Calculated properties

surface reaction HfBr₄(ads) + H(ads) → HfBr₃(ads) + HBr(ads) on Hf/N-terminated HfN(100) by harmonic transition-state theory on rev-vdW-DF2 (remark: this method missed its lab check on barriers; freeing the products takes more than this barrier; a reactant or product has no intact minimum) => lg(kf/s⁻¹) at 200 °C, site-normalised, unit coverages -20.3, lg(kf/s⁻¹) at 300 °C, site-normalised, unit coverages -14.3, lg(kf/s⁻¹) at 400 °C, site-normalised, unit coverages -10.1
RC for gas-phase oxidative addition of CH₃OH at Ir(Me-amd)(CO)₂ (→ IrH(Me-amd)(CH₃O)(CO)₂), singlet; Me-amd: N,N'-dimethylacetamidinate by r2SCAN-D4//ωB97X-D3(BJ) (remark: not checked against measurements) => H − H(separated reactants) at 298 K -29.0 kJ mol⁻¹
LiF (Fm-3m), in shear on (111) along [11-2], other stresses relaxed by DFT-r2SCAN => min. phonon freq. (14% shear strain, small-supercell q-points, excl. Γ acoustic modes, imaginary if < 0) 4.63 THz, min. phonon freq. (17.5% shear strain, small-supercell q-points, excl. Γ acoustic modes, imaginary if < 0) 1.71 THz
NiCl₂_ad on the NiAl(110) facet terminated by both Al and Ni and already bearing H adatoms at an areal density of 12.8 nm⁻², 0.94 nm² of surface per periodic cell by RPBE//rev-vdW-DF2 (remark: the same calculation in rev-vdW-DF2 missed its lab check on clean surfaces; the layer rearranges into a higher form than its reference, and a lower one may exist) => binding energy to the surface (negative if bound) -1.80 eV, change in adsorption energy relative to the clean surface (positive = weaker binding) 0.20 eV
first intermediate in the aqueous cleavage of the Si-Sb bond of Si(OH)3-SbH2 (a cluster model of antimony-doped silicon) by water, 3 further explicit waters, in pure water, associative path; at this point: adduct by ωB97M-V/SMD//B3LYP-D4 => Wiberg bond index of the Si–Sb bond to the leaving group 0.90, intrinsic atomic orbital (IAO) charge on the Si center 1.51 e, IAO charge q(Sb) of the leaving atom 0.11 e
the reaction Al(CH3CH(CH2)CH3)(hfac)* → Al(CH3CH(CH2)CH3)* + hfac* on Al/Cu-terminated θ-CuAl2(101), hfac: hexafluoroacetylacetonate by RPBE//rev-vdW-DF2 (remark: this method puts whole depositions too far uphill; the surface itself rearranges) => reaction energy for separately adsorbed reactants and products 1.03 eV
missing Si atom near the SiO₂/4H-SiC(112̄0) interface, 3.8 Å into the 4H-SiC from interface 1, at a site bonded to 4 C, Fermi level at the VBM of 4H-SiC, against Si by HISS (remark: one site in one model; the defect moves or rebonds away from this site; not checked against measurements) => E^f (q = +2) 4.15 eV, E^f (q = +1) 5.43 eV, E^f (q = 0) 7.78 eV
Si0.5Ge0.5(100), with OH on each dimer's Si and H on its Ge, on alternate sides of the row, band of the bend of GeH bonded to three Si (2 modes per cell) at the reacting site before the step O-H* + HfCl4 → O-HfCl3* + HCl, 1.2 nm² cell by DFT-PBEsol (remark: not checked against measurements; one random arrangement of the alloy; rough, from few k-points) => IIR per cell (in-plane, x + y) 710 km/mol
vanadium aluminum carbide (P6₃/mmc), cleavage on the (0001) plane, MAX phase, fracture between planes separated by 2.15 Å, exposing V on one face and Al on the other by DFT-r2SCAN (remark: r2SCAN probably overstates the clean faces' magnetism) => rigid decohesion energy at an opening of 1.05 Å 2.662 J/m2, rigid decohesion energy at an opening of 1.4 Å 3.512 J/m2, rigid decohesion energy at an opening of 1.9 Å 4.322 J/m2, rigid decohesion energy at an opening of 2.6 Å 4.806 J/m2, rigid decohesion energy at an opening of 3.6 Å 4.974 J/m2, unrelaxed cleavage energy at full separation 5.035 J/m2
a-In-Zn-O (In:Zn = 5:1) containing an O_i defect, at a site where it rests at charge 0 as a peroxide ion, with O bonded to In at 2.31 Å, In at 2.36 Å, In at 2.42 Å, and O bonded to Zn at 2.06 Å, In at 2.20 Å, In at 2.39 Å, Fermi level at the conduction band minimum, against ½O2 by HSE06 (relaxed in HSE06) (remark: a learned potential made the glass; not checked against measurements, and a related check on crystals missed; one site in one model) => defect formation energy E^f[X^q] for q = -2 -0.25 eV
Ni(Me-amd)2 adsorbed on Ni/Si-terminated NiSi(111) precovered with 2.6 N(CH3)2 per nm², 1.54 nm² cell, Me-amd: N,N'-dimethylacetamidinate by rev-vdW-DF2 (remark: the surface itself rearranges; a bond is so stretched that an adsorbate may be little more than its pieces; the layer rearranges into a higher form than its reference, and a lower one may exist) => total net Bader charge summed over the adsorbate atoms -1.46 e, adsorption-induced work function shift Δφ -0.98 eV, highest harmonic vibrational frequency of the adsorbate 3076 1/cm
reaction AlH(iPr-amd)* → AlH* + iPr-amd* on Co(0001), iPr-amd: N,N'-diisopropylacetamidinate by RPBE//rev-vdW-DF2 => reaction barrier measured from the adsorbed reactant 0.65 eV
reaction Ru(cymene)(chd)* → Ru(cymene)* + chd* on Ru(0001) precovered with 5.0 O per nm², 1.59 nm² cell, chd: 1,3-cyclohexadiene, cymene: p-cymene by optB88-vdW//rev-vdW-DF2 (remark: the same calculation in rev-vdW-DF2 missed its lab check on clean surfaces' barriers; the barrier may be too high, as the path starts above the reactants' lowest state; the path may rise further; any barrier to entering the layer is left out; only an estimate, as no saddle converged) => saddle-point energy with respect to the gaseous reactant -0.11 eV
cristobalite-like germanium diselenide (I4̄2d), Pd in an interstitial position by G₀W₀@r2SCAN + r2SCAN+rVV10 relaxation energies (remark: a lower state may be missing; less sure for a partly filled d or f shell; a charge may not be stable; not converged with the cell's size; not checked against measurements) => E(+/2+) - E_VBM 0.11 eV
hydroxylated wurtzite ZnO(0001), with 5.6 bridging OH per nm², surface Zn atom (bonded to 3 O, and to F of the adsorbate; 1.5 Å below the adsorbate-free surface's top heavy atom) beside intact adsorbed BF3, coverage 0.92 per nm² by PBEsol ΔSCF on r2SCAN+rVV10 geometries (remark: its lab check passed, but had no case like this; the slab has an unscreened polarization field; the slab's own field lowers the top's lines by roughly 0.2 eV against the substrate's; a bond of the surface opens) => Zn 2p3/2 relative binding energy (substrate line set to zero) 0.33 eV
Si–O bond cleavage in water of the SiON model cluster Si(NH₂)₂(OH)–OSiH₃ by HF₂⁻ accompanied by NH₄⁺, associative mechanism, 3 additional explicit waters, preformed etchant complex at 1 mol/L by ωB97M-V/SMD//B3LYP-D4 (remark: this method missed its lab check) => Eel(INT3, adduct) − Eel(separated reactants) -152.9 kJ mol⁻¹, E_elec rel. to isolated reactants (TS4, Si-O breaking) -67.9 kJ mol⁻¹, relative electronic energy of the product complex (separated reactants set to zero) -78.8 kJ mol⁻¹